PET-OMat-S (machine-learned potential) run on InSc4N5 (R-3m) finished: volume = 11.8 Å³ per atom
r2SCAN-L run on NbAg8 (I4/mmm) finished: density of states within about 0.2 eV of the Fermi level = 0.804 states/eV per atom
PBEsol run on tetragonal SnNi14Mn (P4/mmm) finished: lowest optical phonon at the zone centre (negative if imaginary) = 101.8 cm⁻¹
r2SCAN run on VWMoMn (P42/mmc), -0.5% uniaxial strain along [001] finished: density of states within about 0.2 eV of the Fermi level = 0.367 states/eV per atom, energy relative to the unstrained cell = 0.491 meV/atom, uniaxial stress, positive in tension = -2.157 GPa
AM05 run on Y5AgIn4 (P4/mmm) finished: density of states within about 0.2 eV of the Fermi level = 0.742 states/eV per atom
r2SCAN run on trigonal Ir7Ge2Si2 (P3m1) finished: density of states within about 0.4 eV of the Fermi level = 0.511 states/eV per atom
SG4 run on tetragonal GaTlCa2N2 (P4mm) finished: reflectance at 589 nm = 29.22 %, refractive index at 589 nm = 2.280, extinction coefficient at 589 nm = 1.458, refractive index at 193 nm = 1.341, extinction coefficient at 193 nm = 1.568
rev-vdW-DF2 run on orthorhombic SnS (Imm2) finished: density of states within about 0.2 eV of the Fermi level = 0.040 states/eV per atom
r2SCAN run on orthorhombic ordered Cd0.2Hg0.8Se0.2Te0.8 (Imm2) finished: volume = 34.1 Å³ per atom
PBEsol run on TiTaRu2Si4 (P4mm) finished: volume = 14.4 Å³ per atom
r2SCAN run on Hf4RuAlC2 (P-6m2) finished: density of states within about 0.2 eV of the Fermi level = 0.523 states/eV per atom
r2SCAN run on tetragonal CoRu3WTi3 (P4mm) finished: elastic constant C13 = 160.4 GPa, elastic constant C33 = 379.2 GPa, elastic constant C44 = 106.1 GPa, largest spin moment on one atom = 1.753 μB, Poisson's ratio (Hill average) = 0.293, longitudinal speed of sound in a polycrystal = 6.175 km/s